Simulation summary

Na₃Ag₃SbAs (space group R3m, No. 160) was studied in DFT-PBEsol, where its bulk elastic modulus equals 32 GPa.
Within DFT (LDA), CrSnO₂ (space group P6₃/mmc, No. 194) (-0.75% biaxial strain in the (11-20) plane) is found to have a magnetic moment of 0.73 μB per atom.